r²SCAN predicts that a 2D sheet of Cu2VS4 has a lattice constant a of 5.398 Å and a height between the outermost atoms of 2.450 Å. r²SCAN gives Be3Nb (R-3m) a lattice constant a of 4.562 Å and a lattice constant c of 21.00 Å. Measurements on it find a = 4.561, c = 21.05 Å (hR12).